DFT results

Task: estimate the PBEsol result for Ni₅AuAg₂ in Fmm2, no. 42.
Answer: Au₃Ag–Ni₃Ag mixing energy (Pmm2 endmembers as reference) 12.70 meV atom⁻¹, polycrystalline Poisson's ratio ν (Hill average) 0.371, aggregate compressional wave velocity VP 4.670 km/s, transverse elastic wave velocity in the polycrystal 2.118 km/s and Debye temperature from elastic wave velocities 303.9 K